Calculated properties

* Cu2 In1 S1 Te2 (Cc, monoclinic): r2SCAN+rVV10 number of 3d electrons per copper atom in filled states 9.7, band center ε_3d − EF of occupied Cu states -2.36 eV, number of 5s electrons per indium atom in filled states 1.1, band center ε_5s − EF of occupied In states -6.23 eV, number of 5p electrons per indium atom in filled states 1.7, number of 5s electrons per tellurium atom in filled states 1.8
* Sr2Ir2Zn3 (C2/m): r2SCAN meta-GGA interband imaginary permittivity ε″ at 3 eV 7.7, interband imaginary permittivity ε″ at 5 eV 4.2
* La3Y2TaN6 (C2/m): r2SCAN meta-GGA number of 5d electrons per lanthanum atom in filled states 1.6, band center ε_5d − EF of occupied La states -3.03 eV, number of 4f electrons per lanthanum atom in filled states 0.2, band center ε_4f − EF of occupied La states -2.62 eV, number of 4d electrons per yttrium atom in filled states 1.4, band center ε_4d − EF of occupied Y states -3.29 eV
* Cu2 Er2 In1 (P4/mbm, tetragonal): r2SCAN meta-GGA K0 82 GPa
* Ge1 O8 P2 Pb1 (C2/c, monoclinic): r2SCAN meta-GGA energy spacing of the two uppermost valence bands 0.17 eV
* Ga1 In2 Te4 (I4̄2m, tetragonal): r2SCAN+rVV10 minimum gallium–tellurium bond distance d_min 2.64 Å, minimum indium–tellurium bond distance d_min 2.88 Å
* C₆H₂CaO₄S (Pbcm, orthorhombic): r2SCAN + spin-orbit coupling valence-band spin-splitting energy 0.00 meV, linear-in-k valence-band spin-splitting parameter 0.00 eV Å, energy separation of the spin-split conduction bands 0.00 meV, CB spin-splitting coefficient α 0.00 eV Å
* Hf1 P1 S1 (Immm, orthorhombic): r2SCAN meta-GGA worst-axis ρ0λ 267 ×10⁻¹⁶ Ω m²
* Ba2 Ga1 Ge3 Mg4 (P4̄m2, tetragonal): r2SCAN meta-GGA average partial charge on barium by Bader partitioning 1.19 e, average partial charge on magnesium by Bader partitioning 1.47 e, average partial charge on gallium by Bader partitioning -1.27 e, average partial charge on germanium by Bader partitioning -2.33 e
* C5 Ta2 Ti4 (C2/m, monoclinic): r2SCAN meta-GGA worst-axis ρ0λ 21.0 ×10⁻¹⁶ Ω m²
* Fe1 Ge5 Mn2 (P4̄n2, tetragonal): r2SCAN meta-GGA electron spin polarisation at εF -51 %
* MnFe4Ir15 (P4/mmm): r2SCAN meta-GGA average partial charge on manganese by Bader partitioning 1.03 e, average partial charge on iron by Bader partitioning 0.92 e, average partial charge on iridium by Bader partitioning -0.31 e
* K3 Na1 Np2 S6 (C2/m, monoclinic): r2SCAN+rVV10 Np-projected spin moment magnitude from a calculation with spin-orbit coupling 2.75 Bohr magnetons
* Cd1 Cs1 H1 (Cmcm, orthorhombic): r2SCAN+rVV10 absorption cross section per unit volume of a small sphere in water from 400 to 700 nm 29 μm²/μm³, absorption cross section per unit volume of a small sphere in water from 700 to 1350 nm 18 μm²/μm³
* RbNa2SbO4 (I-42m): r2SCAN + spin-orbit coupling valence-band spin-splitting energy 0.00 meV, energy separation of the spin-split conduction bands 0.00 meV
* Ga2 In5 Sc4 (P2/m, monoclinic): r2SCAN meta-GGA K0 73 GPa